formula; case; theory; remark; result
amorphous Si₃N₄ with surface densities of 4.3 NH₂ and 4.3 NH per nm²; "MoCl5 adsorbed on a full inhibitor layer of dichlorodimethylsilane (bound by SiMe2Cl2 + H* → SiC2H6Cl* + HCl; 2.6 per nm²), cell footprint 1.16 nm²"; transition-state theory on r²SCAN+rVV10; "not checked against measurements; its electronic state is in doubt; one patch of a glass that a learned potential made; the slab has a lower form; with estimated vibrations"; "activation energy for molecular desorption from the Arrhenius equation at 400 °C 0.47 eV; log10 of the frequency factor for molecular desorption in s⁻¹ at 400 °C 16.5; log10 of the first-order rate constant for molecular desorption in s⁻¹ at 250 °C 12.0; log10 of the first-order rate constant for molecular desorption in s⁻¹ at 400 °C 13.0"
clean (100)-oriented TiN surface; "MoF6 adsorbed on a full inhibitor layer of bis(dimethylamino)dimethylsilane (bound by SiMe2(NMe2)2 → SiC4H12N* + C2H6N*; 1.1 per nm²), less one molecule per cell,, cell footprint 1.78 nm²"; transition-state theory on optB88-vdW//r²SCAN+rVV10; "not checked against measurements; with estimated vibrations"; "activation energy for molecular desorption from the Arrhenius equation at 400 °C 4.83 eV; log10 of the first-order rate constant for molecular desorption in s⁻¹ at 250 °C -28.8; log10 of the first-order rate constant for molecular desorption in s⁻¹ at 400 °C -18.4; log10 of the first-order rate constant for molecular desorption in s⁻¹ at 550 °C -11.8"
W (110), bare; "MoOF4 adsorbed on a full inhibitor layer of aniline (bound by aniline → C6H6N* + ½ H2; 2.0 per nm²), less one molecule per cell,, cell footprint 1.48 nm²"; transition-state theory on r²SCAN+rVV10; "not checked against measurements; with estimated vibrations"; "activation energy for molecular desorption from the Arrhenius equation at 400 °C 4.81 eV; log10 of the frequency factor for molecular desorption in s⁻¹ at 400 °C 18.5; log10 of the first-order rate constant for molecular desorption in s⁻¹ at 250 °C -27.9; log10 of the first-order rate constant for molecular desorption in s⁻¹ at 400 °C -17.5; log10 of the first-order rate constant for molecular desorption in s⁻¹ at 550 °C -11.0"
amorphous SiO2 with 4.1 OH per nm²; "MoCl5 adsorbed on a full inhibitor layer of ethanol (bound by EtOH + OH* → C2H5O* + H2O; 3.4 per nm²), 1.45 nm² cell"; transition-state theory on r²SCAN+rVV10; "not checked against measurements; one patch of a glass that a learned potential made; the slab has a lower form; with estimated vibrations"; "activation energy for molecular desorption from the Arrhenius equation at 400 °C 0.48 eV; log10 of the frequency factor for molecular desorption in s⁻¹ at 400 °C 16.5; log10 of the first-order rate constant for molecular desorption in s⁻¹ at 250 °C 11.9; log10 of the first-order rate constant for molecular desorption in s⁻¹ at 400 °C 13.0"